Relaxed structures from a DFT study of interstitial H near the interface of orthorhombic HfO2(100) on amorphous SiO2

They can include metastable forms and reference structures, such as a clean host or a free molecule. Learned potentials proposed many of the starting structures, and made any amorphous part.

A periodic cell (HHf50O174Si37, charge -1), relaxed in r2SCAN:
262
Lattice="11.2608 0 0 0.0512 11.2991 0 0 0 25.829" pbc="T T T"
O 9.642 7.99 -0.001
O 11.156 10.241 0.031
O 6.695 1.099 0.143
O 2.867 6.024 0.164
O 4.931 7.654 0.212
O 9.259 1.929 0.31
O 0.332 6.77 0.328
O 7.233 8.85 0.262
O 4.834 4.141 0.438
O 2.447 10.924 0.376
Hf 2.409 1.855 0.927
Hf 1.086 4.958 0.933
Hf 9.073 4.132 0.958
Hf 3.541 9.291 1.06
Hf 11.251 8.589 1.177
Hf 6.802 10.7 1.237
Hf 4.614 5.888 1.279
Hf 10.424 0.626 1.429
Hf 5.874 2.802 1.367
Hf 8.198 7.391 1.397
O 8.752 10.711 1.737
O 4.223 1.593 1.776
O 10.867 3.692 1.838
O 6.557 6.18 1.863
O 1.852 8.427 1.883
O 0.953 1.099 2.443
O 7.68 3.326 2.43
O 2.024 3.406 2.42
O 5.322 10.057 2.384
O 9.898 7.908 2.546
O 8.864 5.597 2.57
O 4.154 7.888 2.632
O 6.467 1.02 2.718
O 3.237 5.575 2.67
O 10.997 10.2 2.665
O 0.732 6.109 2.946
O 7.485 8.624 2.994
O 3.021 10.673 3.02
O 9.771 1.62 3.117
O 5.301 3.979 3.051
Hf 4.595 0.514 3.592
Hf 0.273 2.847 3.603
Hf 7.038 5.102 3.642
Hf 2.422 7.304 3.605
Hf 9.243 9.665 3.703
Hf 7.921 1.816 4.013
Hf 3.424 4.062 4.014
Hf 10.277 6.284 4.008
Hf 5.636 8.563 3.951
Hf 1.264 10.843 3.968
O 3.48 1.961 4.448
O 10.3 4.221 4.509
O 5.799 6.498 4.468
O 1.243 8.749 4.49
O 8.064 11.055 4.516
O 0.509 1.291 5.011
O 9.531 8.081 5.039
O 5.047 10.32 5.006
O 7.271 3.565 5.055
O 2.735 5.812 5.113
O 1.672 3.541 5.207
O 8.437 5.811 5.192
O 3.923 8.055 5.229
O 10.674 10.345 5.241
O 6.152 1.3 5.299
O 4.648 4.247 5.724
O 0.168 6.508 5.726
O 6.915 8.789 5.679
O 2.453 11.043 5.713
O 9.121 2.021 5.756
Hf 2.298 1.797 6.264
Hf 9.072 4.078 6.28
Hf 4.555 6.329 6.265
Hf 0.075 8.604 6.252
Hf 6.825 10.858 6.264
Hf 10.325 0.633 6.596
Hf 8.087 7.401 6.579
Hf 3.64 9.642 6.598
Hf 5.839 2.872 6.652
Hf 1.362 5.115 6.651
O 6.401 6.194 7.095
O 1.915 8.513 7.117
O 8.642 10.778 7.145
O 4.115 1.725 7.168
O 10.9 3.948 7.153
O 0.837 1.129 7.574
O 9.869 7.927 7.62
O 5.4 10.2 7.633
O 7.617 3.424 7.703
O 3.152 5.637 7.679
O 8.755 5.662 7.81
O 4.27 7.939 7.826
O 11.001 10.172 7.793
O 6.506 1.152 7.936
O 1.99 3.374 7.908
O 0.77 6.228 8.342
O 7.503 8.516 8.322
O 9.743 1.728 8.416
O 5.242 3.926 8.418
O 3.073 10.768 8.36
Hf 4.731 0.642 8.937
Hf 0.189 2.871 8.929
Hf 6.928 5.195 8.895
Hf 2.505 7.397 8.864
Hf 9.193 9.701 8.855
Hf 1.225 10.781 9.129
Hf 10.174 6.397 9.168
Hf 7.903 1.919 9.331
Hf 3.419 4.019 9.341
Hf 5.682 8.666 9.273
O 1.202 8.722 9.631
O 5.672 6.566 9.662
O 10.278 4.322 9.807
O 8.216 11.204 9.912
O 3.51 1.945 9.954
O 0.63 1.217 10.079
O 2.716 5.81 10.237
O 9.566 8.138 10.206
O 5.13 10.428 10.226
O 10.663 10.342 10.325
O 7.277 3.702 10.391
O 8.381 5.951 10.364
O 3.871 8.161 10.495
O 6.153 1.453 10.586
O 1.601 3.523 10.607
O 6.968 8.912 10.936
O 4.638 4.283 11.035
O 11.252 6.53 11.011
O 9.107 2.189 11.134
O 2.247 10.807 11.089
Hf 4.438 6.375 11.424
Hf 0.132 8.634 11.42
Hf 2.167 1.551 11.496
Hf 9.017 4.258 11.479
Hf 6.717 10.924 11.628
Hf 9.973 0.407 11.657
Hf 8.213 7.535 11.819
Hf 1.221 5.243 11.855
Hf 5.907 3.049 12.108
O 6.361 6.324 12.126
O 1.832 8.194 12.25
Hf 3.348 9.474 12.269
O 10.818 3.958 12.501
O 8.451 11.021 12.539
O 0.305 1.469 12.569
O 3.007 5.781 12.812
O 3.49 0.985 12.905
O 8.774 5.791 12.94
O 9.867 8.173 12.855
O 10.989 10.285 12.894
O 5.19 10.336 13.031
O 6.098 1.254 13.092
O 4.611 7.708 13.137
O 7.485 3.79 13.214
O 1.883 3.259 13.269
Si 0.265 2.834 13.427
Si 6.093 7.185 13.546
O 7.278 8.235 13.516
O 4.535 3.412 13.551
Si 4.8 0.488 13.739
O 0.803 5.836 13.766
Si 10.325 9.27 13.996
Si 7.849 5.145 14.14
O 2.723 9.843 14.12
Si 2.285 6.106 14.314
Si 3.166 3.488 14.375
O 6.485 5.971 14.588
O 10.89 2.587 14.827
O 0.336 8.682 14.78
O 9.2 9.641 15.088
O 2.904 4.87 15.161
O 2.568 7.433 15.159
Si 1.899 8.918 15.15
O 4.766 0.622 15.36
O 2.881 2.312 15.441
O 8.766 5.045 15.446
O 0.415 0.384 15.963
Si 4.119 1.784 16.331
Si 10.934 1.839 16.295
O 9.435 7.411 16.424
O 5.093 3.092 16.464
Si 9.205 9.006 16.604
O 1.832 9.559 16.642
H 9.966 3.34 16.697
Si 9.486 5.82 16.708
O 9.505 1.202 16.822
O 10.937 5.244 17.098
Si 0.605 10.533 17.096
O 0.676 2.6 17.341
O 7.537 3.011 17.257
O 7.776 9.244 17.396
O 10.481 9.679 17.352
Si 6.083 3.535 17.671
O 3.718 1.344 17.84
Si 8.707 2.107 17.92
Si 10.924 3.766 17.954
O 6.123 5.123 18.028
O 8.668 5.526 18.068
O 0.978 11.257 18.5
O 7.879 0.995 18.787
Si 7.061 8.917 18.843
O 9.71 2.978 18.862
Si 7.341 5.785 18.905
O 5.551 2.776 18.998
O 5.444 9.062 19.146
O 7.279 7.362 19.151
Si 4.272 1.844 19.298
O 0.544 4.301 19.26
O 1.214 6.88 19.654
O 7.777 9.883 19.923
Si 0.318 10.924 19.927
O 10.025 11.236 19.938
Si 8.393 0.056 19.978
O 4.759 0.553 20.123
O 0.517 9.35 20.125
O 3.291 2.634 20.339
Si 1.06 5.379 20.274
O 7.425 5.084 20.356
O 3.065 8.683 20.355
Si 1.526 8.192 20.542
Si 4.667 8.771 20.56
O 2.538 5.056 20.857
O 0.931 0.472 21.122
O 5.021 4.406 21.131
O 5.193 7.424 21.306
O 8.016 0.765 21.363
Si 3.52 3.906 21.351
Si 6.536 4.61 21.607
O 0.135 5.497 21.624
Si 4.677 0.174 21.696
O 5.018 9.896 21.683
O 7.162 3.228 22.146
O 1.117 7.886 22.09
O 3.239 0.454 22.319
Si 7.222 1.647 22.406
Si 1.667 0.676 22.517
O 5.734 1.035 22.567
O 6.469 5.731 22.791
Si 0.453 6.573 22.786
Si 5.453 6.996 22.846
O 3.369 3.671 22.967
O 1.379 2.146 23.139
O 4.069 6.686 23.617
O 1.233 10.894 23.642
O 10.361 6.762 23.657
O 6.175 8.185 23.717
O 8.081 1.478 23.776
O 1.594 6.155 23.851
Si 2.519 2.859 24.083
Si 2.799 6.938 24.622
O 3.321 1.753 24.932
O 2.631 8.468 25.131
Si 10.144 6.439 25.238
Si 5.867 8.676 25.206
Si 1.142 11.08 25.223
Si 7.89 1.956 25.268
O 1.88 3.586 25.458
O 10.631 4.784 25.5
O 7.394 3.451 25.642
O 5.196 10.104 25.585
O 0.585 1.248 25.753
O 8.597 5.898 25.795

A periodic cell (HHf50O174Si37, charge -1), relaxed in r2SCAN:
262
Lattice="11.2608 0 0 0.0512 11.2991 0 0 0 25.829" pbc="T T T"
O 9.645 7.991 0.02
O 11.161 10.237 0.035
O 6.703 1.097 0.125
O 2.882 6.025 0.173
O 4.948 7.646 0.229
O 9.262 1.92 0.297
O 0.342 6.775 0.341
O 7.242 8.855 0.281
O 4.844 4.143 0.433
O 2.446 10.92 0.392
Hf 2.405 1.85 0.949
Hf 9.076 4.128 0.961
Hf 1.097 4.962 0.95
Hf 3.55 9.292 1.075
Hf 11.25 8.592 1.195
Hf 6.801 10.709 1.242
Hf 4.62 5.878 1.298
Hf 10.419 0.625 1.434
Hf 5.877 2.8 1.361
Hf 8.198 7.389 1.413
O 8.75 10.71 1.745
O 4.225 1.595 1.787
O 10.87 3.686 1.84
O 6.562 6.178 1.873
O 1.855 8.427 1.887
O 7.675 3.325 2.428
O 2.02 3.399 2.433
O 5.324 10.056 2.393
O 0.947 1.094 2.453
O 8.865 5.591 2.577
O 4.153 7.882 2.641
O 9.897 7.906 2.562
O 6.467 1.021 2.715
O 3.219 5.57 2.669
O 10.991 10.201 2.673
O 5.292 3.99 3.042
O 0.724 6.105 2.953
O 7.484 8.615 3.01
O 3.019 10.673 3.033
O 9.764 1.62 3.118
Hf 4.596 0.515 3.603
Hf 0.265 2.843 3.613
Hf 7.035 5.099 3.647
Hf 2.417 7.302 3.614
Hf 9.238 9.662 3.715
Hf 7.917 1.811 4.018
Hf 3.417 4.059 4.02
Hf 10.27 6.28 4.019
Hf 5.632 8.56 3.961
Hf 1.26 10.838 3.979
O 3.474 1.957 4.457
O 10.293 4.215 4.516
O 5.791 6.494 4.472
O 1.232 8.744 4.496
O 8.053 11.051 4.521
O 0.499 1.286 5.021
O 5.037 10.315 5.016
O 7.262 3.556 5.053
O 2.726 5.806 5.116
O 9.52 8.077 5.05
O 1.663 3.536 5.212
O 8.43 5.804 5.199
O 3.912 8.051 5.234
O 6.138 1.293 5.296
O 10.665 10.339 5.25
O 4.641 4.242 5.725
O 0.159 6.504 5.733
O 6.903 8.784 5.689
O 2.44 11.038 5.724
O 9.113 2.012 5.76
Hf 2.283 1.792 6.273
Hf 9.059 4.07 6.287
Hf 4.544 6.324 6.271
Hf 0.06 8.599 6.263
Hf 6.814 10.854 6.273
Hf 10.313 0.625 6.609
Hf 8.075 7.394 6.589
Hf 3.628 9.637 6.606
Hf 5.826 2.863 6.654
Hf 1.349 5.109 6.657
O 6.39 6.183 7.093
O 1.901 8.508 7.123
O 4.1 1.716 7.178
O 10.886 3.94 7.16
O 8.631 10.768 7.153
O 0.825 1.12 7.59
O 9.856 7.917 7.63
O 5.386 10.194 7.641
O 7.602 3.413 7.699
O 3.138 5.629 7.679
O 8.738 5.652 7.818
O 4.256 7.932 7.826
O 10.986 10.163 7.806
O 6.492 1.142 7.934
O 1.974 3.364 7.909
O 0.752 6.219 8.346
O 7.487 8.506 8.328
O 9.729 1.718 8.421
O 5.226 3.915 8.415
O 3.055 10.755 8.373
Hf 4.718 0.629 8.944
Hf 0.171 2.865 8.941
Hf 6.914 5.183 8.897
Hf 2.487 7.397 8.864
Hf 9.176 9.687 8.869
Hf 1.207 10.77 9.147
Hf 10.156 6.383 9.181
Hf 7.892 1.902 9.334
Hf 3.403 4.009 9.335
Hf 5.668 8.657 9.28
O 5.652 6.556 9.648
O 1.18 8.712 9.642
O 10.256 4.31 9.817
O 8.196 11.189 9.917
O 3.496 1.929 9.975
O 0.599 1.207 10.105
O 2.696 5.801 10.227
O 9.541 8.124 10.219
O 5.113 10.416 10.234
O 10.643 10.33 10.342
O 7.256 3.681 10.373
O 8.361 5.933 10.381
O 3.844 8.158 10.489
O 6.134 1.429 10.577
O 1.582 3.508 10.594
O 6.951 8.896 10.945
O 4.616 4.279 11.024
O 11.237 6.526 11.01
O 9.085 2.173 11.143
O 2.217 10.793 11.105
Hf 4.421 6.377 11.408
Hf 0.104 8.623 11.435
Hf 2.144 1.535 11.505
Hf 8.975 4.245 11.503
Hf 6.694 10.9 11.639
Hf 9.954 0.396 11.676
Hf 1.22 5.238 11.824
Hf 8.19 7.509 11.846
Hf 5.864 3.014 12.071
O 6.332 6.349 12.104
O 1.807 8.183 12.268
Hf 3.32 9.463 12.308
O 10.795 3.956 12.496
O 8.427 11.012 12.548
O 0.266 1.463 12.623
O 3.02 5.761 12.798
O 3.452 0.941 12.923
O 9.848 8.141 12.874
O 10.955 10.259 12.917
O 8.704 5.755 12.981
O 6.069 1.229 13.084
O 4.573 7.72 13.121
O 5.168 10.316 13.058
O 1.891 3.244 13.227
O 7.416 3.758 13.155
Si 0.27 2.862 13.421
O 4.514 3.363 13.543
Si 6.05 7.183 13.541
O 7.246 8.221 13.534
O 0.818 5.808 13.716
Si 4.779 0.475 13.752
Si 10.287 9.239 14.021
Si 7.747 5.079 14.162
O 2.689 9.819 14.167
Si 2.284 6.082 14.29
Si 3.15 3.467 14.361
O 6.374 5.936 14.548
O 0.298 8.671 14.819
O 11.038 2.7 14.898
O 2.888 4.846 15.146
O 9.162 9.643 15.097
O 2.542 7.398 15.163
Si 1.864 8.875 15.177
H 10.382 6.2 15.282
O 4.744 0.637 15.374
O 2.837 2.303 15.444
O 8.514 4.837 15.518
O 0.452 0.307 15.95
Si 11.07 1.762 16.221
Si 4.09 1.8 16.337
O 5.038 3.122 16.466
Si 9.578 5.836 16.468
O 9.521 1.508 16.608
Si 9.091 9.055 16.64
O 9.186 7.483 16.694
O 1.786 9.476 16.696
O 10.87 4.951 17.116
Si 0.575 10.467 17.128
O 7.465 2.955 17.256
O 0.574 2.573 17.38
O 7.667 9.457 17.388
O 10.386 9.766 17.369
Si 6.048 3.571 17.659
Si 8.677 2.109 17.849
O 3.674 1.381 17.853
O 8.726 5.487 17.945
O 6.136 5.146 17.992
Si 11.038 3.768 18.168
O 0.945 11.27 18.491
O 8.024 0.894 18.685
O 9.693 3.011 18.735
Si 7.435 5.814 18.776
Si 7.046 8.959 18.822
O 5.535 2.796 18.991
O 7.29 7.396 19.025
O 5.442 9.104 19.178
Si 4.258 1.872 19.308
O 0.665 4.224 19.431
O 1.281 6.855 19.696
O 7.807 9.866 19.943
Si 0.354 10.909 19.947
Si 8.435 0.028 19.973
O 4.733 0.57 20.12
O 0.552 9.328 20.069
O 10.069 11.23 20.064
O 7.467 5.152 20.274
O 3.303 2.673 20.37
Si 1.152 5.391 20.388
O 3.087 8.717 20.416
Si 1.559 8.198 20.561
Si 4.696 8.81 20.598
O 2.623 5.1 20.968
O 1.026 0.444 21.114
O 5.092 4.399 21.148
O 7.984 0.832 21.28
O 5.214 7.457 21.327
Si 3.597 3.915 21.407
Si 6.622 4.67 21.546
Si 4.709 0.217 21.702
O 0.171 5.508 21.681
O 5.075 9.942 21.708
O 7.274 3.297 22.095
O 1.098 7.923 22.1
O 3.286 0.465 22.369
Si 7.252 1.719 22.365
Si 1.712 0.68 22.535
O 5.749 1.141 22.527
O 6.544 5.772 22.751
Si 0.465 6.612 22.826
Si 5.496 7.005 22.855
O 3.438 3.658 23.014
O 1.416 2.157 23.137
O 4.118 6.666 23.633
O 8.09 1.505 23.744
O 10.37 6.784 23.683
O 6.198 8.195 23.736
O 1.247 10.903 23.651
O 1.626 6.191 23.86
Si 2.548 2.857 24.108
Si 2.846 6.943 24.634
O 3.328 1.74 24.96
O 2.674 8.475 25.132
Si 7.896 1.958 25.248
Si 5.878 8.675 25.225
Si 1.148 11.08 25.235
Si 10.15 6.443 25.261
O 1.895 3.587 25.472
O 10.641 4.79 25.51
O 7.403 3.45 25.635
O 5.201 10.102 25.599
O 0.588 1.248 25.76
O 8.603 5.898 25.806

A periodic cell (HHf50O174Si37, charge -1), relaxed in r2SCAN:
262
Lattice="11.2608 0 0 0.0512 11.2991 0 0 0 25.829" pbc="T T T"
O 11.165 10.215 0.022
O 6.711 1.066 0.101
O 2.874 6.013 0.12
O 4.93 7.645 0.226
O 9.273 1.879 0.256
O 0.355 6.763 0.295
O 7.237 8.848 0.286
O 4.869 4.148 0.395
O 2.448 10.921 0.385
Hf 9.072 4.101 0.938
Hf 2.397 1.835 0.952
Hf 1.099 4.962 0.971
Hf 3.543 9.304 1.113
Hf 11.247 8.567 1.182
Hf 5.874 2.785 1.327
Hf 4.606 5.869 1.283
Hf 6.803 10.701 1.258
Hf 10.418 0.605 1.432
Hf 8.194 7.367 1.401
O 8.752 10.696 1.74
O 4.223 1.59 1.776
O 10.863 3.674 1.828
O 6.548 6.177 1.858
O 1.848 8.409 1.881
O 0.941 1.077 2.446
O 7.659 3.311 2.391
O 2.007 3.376 2.429
O 5.319 10.039 2.401
O 9.888 7.891 2.546
O 3.171 5.55 2.622
O 8.852 5.575 2.565
O 6.458 1.012 2.7
O 4.143 7.863 2.654
O 10.988 10.181 2.667
O 0.7 6.098 2.934
O 5.274 3.996 3.006
O 7.481 8.598 3.005
O 3.013 10.658 3.013
O 9.753 1.613 3.099
Hf 4.595 0.505 3.609
Hf 0.25 2.829 3.612
Hf 7.022 5.088 3.636
Hf 2.406 7.288 3.621
Hf 9.234 9.644 3.719
Hf 7.909 1.798 4.013
Hf 3.408 4.049 4.006
Hf 10.252 6.268 4.022
Hf 5.632 8.543 3.973
Hf 1.254 10.822 3.982
O 3.463 1.951 4.441
O 10.281 4.204 4.508
O 5.784 6.475 4.469
O 1.236 8.734 4.497
O 8.044 11.038 4.509
O 0.488 1.274 5.014
O 7.25 3.544 5.034
O 9.515 8.063 5.05
O 5.027 10.302 5.013
O 2.724 5.791 5.096
O 1.65 3.529 5.201
O 8.42 5.792 5.204
O 3.912 8.035 5.249
O 6.126 1.282 5.278
O 10.666 10.323 5.251
O 9.104 2.001 5.746
O 4.631 4.231 5.712
O 0.157 6.496 5.723
O 6.901 8.768 5.691
O 2.437 11.029 5.716
Hf 2.268 1.788 6.273
Hf 9.047 4.058 6.292
Hf 4.534 6.309 6.28
Hf 0.055 8.591 6.28
Hf 6.798 10.842 6.279
Hf 10.304 0.612 6.617
Hf 8.074 7.385 6.609
Hf 3.605 9.622 6.623
Hf 5.809 2.85 6.652
Hf 1.337 5.099 6.659
O 6.379 6.184 7.108
O 1.889 8.482 7.132
O 8.627 10.742 7.137
O 4.086 1.708 7.16
O 10.871 3.943 7.16
O 0.817 1.121 7.594
O 9.857 7.908 7.641
O 5.369 10.173 7.632
O 7.586 3.405 7.697
O 3.121 5.623 7.672
O 8.733 5.643 7.837
O 10.991 10.165 7.829
O 6.46 1.131 7.906
O 1.965 3.361 7.893
O 4.233 7.914 7.853
O 7.481 8.489 8.341
O 9.71 1.704 8.39
O 5.216 3.916 8.415
O 0.741 6.208 8.355
O 3.032 10.751 8.375
Hf 4.683 0.634 8.949
Hf 0.173 2.844 8.941
Hf 6.899 5.177 8.911
Hf 2.472 7.371 8.899
Hf 9.178 9.69 8.881
Hf 10.161 6.364 9.216
Hf 1.202 10.793 9.21
Hf 7.872 1.878 9.313
Hf 3.386 4.01 9.344
Hf 5.652 8.634 9.28
O 5.635 6.534 9.684
O 1.184 8.713 9.673
O 10.247 4.292 9.841
O 8.098 11.154 9.845
O 3.47 1.952 9.937
O 0.601 1.228 10.128
O 2.703 5.787 10.247
O 9.541 8.112 10.233
O 5.096 10.399 10.215
O 7.241 3.678 10.404
O 8.352 5.922 10.399
O 10.616 10.346 10.379
O 3.832 8.148 10.542
O 6.096 1.43 10.569
O 1.532 3.528 10.554
O 9.086 2.14 11.031
O 6.897 8.846 10.956
O 4.587 4.254 11.061
O 11.246 6.469 11.063
O 2.248 10.836 11.145
Hf 0.098 8.604 11.442
Hf 8.988 4.209 11.488
Hf 4.392 6.361 11.452
Hf 2.143 1.659 11.576
Hf 6.672 10.88 11.59
Hf 9.935 0.416 11.772
Hf 8.181 7.518 11.843
Hf 1.163 5.106 11.978
Hf 5.881 3.023 12.095
O 6.324 6.299 12.161
O 1.776 8.246 12.338
Hf 3.295 9.495 12.31
O 8.421 10.794 12.448
O 0.39 1.413 12.634
O 10.727 3.855 12.662
O 2.919 5.853 12.822
O 3.568 1.054 12.9
O 9.857 8.125 12.896
O 10.983 10.259 12.94
O 8.75 5.772 12.963
O 6.177 1.221 13.095
O 2.041 3.308 13.093
O 5.164 10.333 13.055
O 7.456 3.771 13.216
O 4.578 7.689 13.192
O 9.5 1.751 13.593
Si 11.009 2.541 13.621
O 4.656 3.459 13.623
Si 6.059 7.166 13.574
O 7.258 8.2 13.556
Si 4.845 0.509 13.739
O 0.746 5.817 13.859
Si 10.296 9.245 14.003
Si 7.799 5.124 14.127
O 2.693 9.868 14.205
Si 3.181 3.522 14.265
H 8.924 1.659 14.358
Si 2.239 6.124 14.351
O 6.468 5.958 14.63
O 0.274 8.714 14.883
O 2.922 4.879 15.133
O 9.143 9.657 15.067
O 2.494 7.444 15.238
Si 1.853 8.942 15.211
O 4.82 0.684 15.372
O 2.918 2.361 15.391
O 8.718 4.982 15.463
O 0.414 0.397 15.904
Si 11.24 1.961 15.877
Si 4.143 1.86 16.302
O 9.636 1.914 16.309
O 9.42 7.42 16.415
O 5.143 3.14 16.525
Si 9.142 9.017 16.564
Si 9.407 5.83 16.677
O 1.748 9.602 16.724
O 0.739 2.86 16.998
O 10.863 5.184 16.982
Si 0.514 10.587 17.104
O 7.707 9.226 17.341
O 10.359 9.782 17.341
O 7.578 3.065 17.364
Si 8.899 2.242 17.714
O 3.679 1.446 17.821
Si 6.102 3.553 17.755
Si 11.236 3.928 17.947
O 8.67 5.57 18.083
O 6.136 5.13 18.165
O 0.672 0.179 18.457
O 8.481 0.893 18.49
O 9.942 3.144 18.568
Si 7.06 8.957 18.824
O 5.617 2.694 19.04
Si 7.376 5.837 18.977
O 0.875 4.378 19.191
O 7.345 7.423 19.202
O 5.455 9.063 19.155
Si 4.257 1.855 19.297
O 1.4 6.924 19.638
O 7.774 10.024 19.812
Si 8.533 0.116 19.903
O 0.717 9.41 19.887
Si 0.37 10.969 19.952
O 4.638 0.509 20.084
Si 1.268 5.454 20.303
O 10.089 11.117 20.326
O 3.342 2.693 20.367
O 7.525 5.155 20.43
Si 1.602 8.259 20.531
O 3.145 8.74 20.512
Si 4.754 8.803 20.614
O 2.707 5.128 20.932
O 1.121 0.472 21.084
O 7.945 1.067 21.052
O 5.152 4.369 21.188
O 5.284 7.449 21.329
Si 3.637 3.922 21.421
O 0.231 5.531 21.558
Si 4.724 0.2 21.676
Si 6.641 4.674 21.692
O 5.188 9.948 21.684
O 0.971 7.989 22.007
Si 7.278 1.735 22.335
O 7.314 3.336 22.268
O 3.328 0.407 22.407
O 5.773 1.163 22.438
Si 1.755 0.671 22.544
Si 0.442 6.63 22.749
O 6.528 5.795 22.857
Si 5.495 7.043 22.888
O 3.441 3.683 23.019
O 1.458 2.154 23.123
O 4.096 6.72 23.608
O 10.351 6.717 23.627
O 1.246 10.9 23.637
O 8.099 1.389 23.698
O 6.189 8.244 23.746
O 1.629 6.262 23.765
Si 2.565 2.864 24.123
Si 2.821 6.975 24.62
O 3.351 1.747 24.96
O 2.651 8.497 25.135
Si 7.91 1.904 25.205
Si 10.152 6.415 25.232
Si 5.863 8.686 25.248
Si 1.148 11.064 25.229
O 1.893 3.582 25.474
O 10.647 4.773 25.498
O 7.424 3.405 25.57
O 5.188 10.109 25.624
O 0.589 1.234 25.745
O 8.602 5.872 25.787
O 9.646 7.961 25.818
